DFT results

r²SCAN ΔSCF on r²SCAN+rVV10 geometries predicts that a surface Hf atom (bonded to 5 F and O, and to N of the adsorbate; 0.7 Å below the adsorbate-free surface's top heavy atom) beside intact adsorbed ZrCp(NMe2)3 on fluorinated m-HfO$_2$(-111) at a coverage of 18.3 F atoms nm⁻² (adsorbed at an areal density of 0.76/nm²) (remark: its lab check passed, but had no case like this; the surface is metastable, as it has a lower form; partly dissociated, with a bond stretched by over 18%; a bond of the surface opens; less sure, as electrons probably drifted into a level that the hole pulls down; less sure for a transition metal in a compound) has a Hf 4f7/2 core-level shift with respect to the substrate line of 1.49 eV and a relaxation contribution to the Hf 4f7/2 chemical shift with respect to the substrate peak of 0.21 eV.